DFT results

## (11-1) monoclinic Cd₂Si₂AsP₃ surface in C2, no. 5, top layer P, then Cd, from the bulk band edges
DFT-HSE06 results
electron affinity (EA): 3.71 eV

## Cu6SnWSe8 in F-43m, (100) surface, ending in half a plane of Cu2Sn over 4 Se, from the bulk band edges
DFT-HSE06 results
electron affinity (EA): 4.49 eV

## tetragonal magnesium nickel oxide (MgNi₂O₄) in I4₁/a, no. 88, (110) surface plane, top layer a half-occupied layer of Mg, then O, from the bulk band edges
DFT-HSE06 results
electron affinity (EA): 4.23 eV

## MnOF2 in P21/c, (100) surface, ending in half a plane of O over half a plane of O and F, from the bulk band edges
DFT-HSE06 results
electron affinity (EA): 5.16 eV

## (010) monoclinic Sr₂Co(PO₄)₂ surface in P2₁/c, no. 14, top layer Sr, then O, from the bulk band edges
r²SCAN+U results
electron affinity (EA): 1.59 eV

## tetragonal magnesium cadmium zinc selenide (MgCd₂ZnSe₄) in I-4, no. 82, (102) surface plane, top layer MgCd₂ZnSe₃, then Se, from the bulk band edges
DFT-HSE06 results
electron affinity (EA): 4.23 eV

## Cu3VSe4 in P-43m, (111) surface, ending in V over 3 Se, from the bulk band edges
DFT-r2SCAN results
electron affinity (EA): 3.44 eV

## CaAl12Si4O27 in P-3, (10-10) surface, ending in O over AlO, O and O, from the bulk band edges
DFT-HSE06 results
electron affinity (EA): 1.46 eV

## (01-1) triclinic Co₂P₃O₁₀ surface in P-1, no. 2, top layer O, then Co₂O₃, from the bulk band edges
r²SCAN+U results
electron affinity (EA): 6.48 eV

## monoclinic calcium bismuth oxide (CaBiO₃) in P2₁/c, no. 14, (10-1) surface plane, top layer O, then O and O, from the bulk band edges
DFT-HSE06 results
electron affinity (EA): 3.73 eV

## LiSr2Al(CN2)4 in C2/c, (11-1) surface, ending in LiAl over 3 N, from the bulk band edges
DFT-r2SCAN results
electron affinity (EA): 2.62 eV

## monoclinic barium indium oxide (Ba₈In₈O₁₉) in Cm, no. 8, (110) surface plane, top layer Ba, then O and InO, from the bulk band edges
DFT-HSE06 results
electron affinity (EA): 1.41 eV

## tetragonal lanthanum silver titanium oxide (LaAgTiO₄) in P4/nmm, no. 129, (001) surface plane, top layer Ag, then O, from the bulk band edges
DFT-HSE06 results
electron affinity (EA): 3.33 eV

## (0001) rhombohedral ordered Ga₀.₅Al₁.₅O₃ surface in R-3, no. 148, top layer Al, then 3 O, Al and Al, from the bulk band edges
DFT-HSE06 results
electron affinity (EA): 0.97 eV

## scheelite-type ScVO4 in I41/a, (001) surface, ending in 2 O over ScV, from the bulk band edges
DFT-r2SCAN results
electron affinity (EA): 5.28 eV

## hexagonal indium monotelluride (InTe) in P6₃/mmc, no. 194, (0001) surface plane, top layer Te, then In, from the bulk band edges
DFT-HSE06 results
electron affinity (EA): 4.03 eV